Simulation summary

A 2D slab of Cd3ZnCl8 was studied in LDA, where its ionization potential equals 7.9 eV.
A 2D slab of WMoS4 (-1% uniaxial strain in its plane, at right angles to a shortest lattice vector) was studied in HSE06@PBE, where its ionization potential equals 6.0 eV.
Within WC, a 2D slab of germanium(II) selenide is found to have an ionization potential of 4.3 eV.
Within PBE, a 2D slab of In4TeSeS2 (+2% uniaxial strain in its plane, at right angles to a shortest lattice vector, other dimensions held) (remark: doubtful) is found to have an ionization potential of 5.9 eV.
Within PBE+D2, a 2D slab of indium(II) telluride is found to have an ionization potential of 5.4 eV.
Within HSE06@PBE, a 2D slab of W3MoS8 (-1% uniaxial strain in its plane, at right angles to a shortest lattice vector) is found to have an ionization potential of 5.9 eV.
Within r2SCAN, a 2D slab of WMoTe4 (+0.8% biaxial strain in its plane) is found to have an ionization potential of 5.0 eV.
Within PBE, a sheet of SnCdSe2 (remark: doubtful) is found to have an ionization potential of 5.5 eV.
Within PBE, a 2D slab of LiBiCl4 (+0.75% biaxial strain in its plane) is found to have an ionization potential of 7.6 eV.
Within PW91, a 2D slab of PbSn3O4 (remark: doubtful) is found to have an ionization potential of 4.7 eV.
Within HSE06, a 2D slab of CdHgI4 is found to have an ionization potential of 6.9 eV.
Within PBE, a 2D slab of calcium hydride chloride is found to have an ionization potential of 6.8 eV.
A 2D slab of Cr4S3OBr4 (+2% biaxial strain in its plane) was studied in r2SCAN (remark: doubtful), where its ionization potential equals 6.4 eV.
A 2D slab of Tl4O3 (-1% biaxial strain in its plane) was studied in vdW-DF-cx, where its ionization potential equals 4.4 eV.
Within PBE, a 2D slab of Hf4S5Se3 is found to have an ionization potential of 5.8 eV.
A 2D slab of dibismuth triselenide was studied in LAK, where its ionization potential equals 6.3 eV.
A 2D slab of In2SeS (+2.4% biaxial strain in its plane) was studied in HSE06@PBE (remark: doubtful), where its ionization potential equals 6.6 eV.
Within revPBE+D3(BJ), a 2D slab of Bi3SbTe6 is found to have an ionization potential of 5.1 eV.
Within PBE, a 2D slab of V2Se3Te (remark: doubtful) is found to have an ionization potential of 5.0 eV.
Within MS2, a sheet of In3GaSe3S (-1.5% biaxial strain in its plane) (remark: doubtful) is found to have an ionization potential of 6.2 eV.
Within PBE, a 2D slab of SnSSe (remark: doubtful) is found to have an ionization potential of 6.4 eV.
Within optB88-vdW, a sheet of ZrSnS4 (on the lattice of TiSnS4) is found to have an ionization potential of 6.4 eV.
A 2D slab of ScAsSe2Te was studied in PBEsol (remark: doubtful), where its ionization potential equals 4.5 eV.
Within PBE, a 2D slab of AgP2BiS6 (remark: doubtful) is found to have an ionization potential of 6.2 eV.
A 2D slab of InGaS2 was studied in MS2 (remark: doubtful), where its ionization potential equals 6.7 eV.
A 2D slab of germanous oxide was studied in HSE06@PBE, where its ionization potential equals 6.2 eV.
Within PBEsol, a 2D slab of plumbous chloride (+1% uniaxial strain along a shortest lattice vector) is found to have an ionization potential of 7.2 eV.
A sheet of Sn2CO2 (+1.5% biaxial strain in its plane) was studied in PBE, where its ionization potential equals 7.1 eV.
Within PBEsol, a sheet of PtPdS4 (-3% biaxial strain in its plane) is found to have an ionization potential of 6.2 eV.
Within r2SCAN, a 2D slab of W2Te3S (+1.5% biaxial strain in its plane) (remark: doubtful) is found to have an ionization potential of 5.2 eV.
A 2D slab of bismuth sulphide was studied in LDA, where its ionization potential equals 6.5 eV.
Within revPBE, a 2D slab of ZrSSe is found to have an ionization potential of 5.7 eV.